Simulation summary

crystal, symmetry, method, remark, bulk-to-shear modulus ratio, vl [km/s], shear sound velocity [km/s], average acoustic velocity [km/s], T_Debye [K], "κph,min [W/(m·K)]"
rhombohedral intermetallic SrMgAu4Al2, R-3m, r²SCAN, "metallic, and in good metals electrons carry most of the heat", 2.47, 3.50, 1.79, 2.01, 220, 0.53
tetragonal intermetallic LaHfPt, P4/nmm, r²SCAN, "metallic, and in good metals electrons carry most of the heat", 3.63, 3.44, 1.54, 1.74, 176, 0.42